| compound | symmetry | case | functional | result |
|---|---|---|---|---|
| In2AlN2Sb | P3m1 | - | PBEsol | formation energy -0.13 eV/atom |
| TiMoAs2 | Pmc21 | - | TPSS | density of states within about 0.2 eV of the Fermi level 0.444 states/eV per atom |
| Sr2Cu2BiSb | P-4m2 | - | HISS+SOC | calculated band gap 0.00 eV |
| Cu2Te | C2/m | - | r2SCAN+D3(BJ) | density of states within about 0.2 eV of the Fermi level 0.225 states/eV per atom; shear modulus (Hill average) 23.43 GPa; Young's modulus (Hill average) 59.68 GPa; Poisson's ratio (Hill average) 0.274 |
| Ti2CoRuGe2 | Pmc21 | - | LDA | formation energy -0.65 eV/atom |
| V8O15 | P-1 | - | r2SCAN | longest distance from V to its first shell of neighbours 2.150 Å |
| bilayer nickelate La3Ni2O6 | - | at p = 2 GPa | PBEsol | calculated band gap 0.00 eV |
| SnP2O6F2 | P-3 | - | rev-vdW-DF2 | volume 13.5 Å³/atom |